Computed values

ferroelectric orthorhombic HfO2, vacancy-Sc pair (VO–ScHf), charge +2, spin 1/2, on the O site with 3 Hf at a mean 2.10 Å, about C1 symmetry, nucleus: O with 4 Hf at 2.14 to 2.21 Å, 2.69 Å from the atom with the most spin / r²SCAN on HSE06 geometries (remark: the electron may be partly the host's own; in a test radical the isotropic part was over 25% off the all-electron value) / isotropic ¹⁷O hyperfine constant A_iso: -2.24 MHz / electron–nuclear dipolar coupling constant T for ¹⁷O (A∥ = A_iso + 2T): -3.97 MHz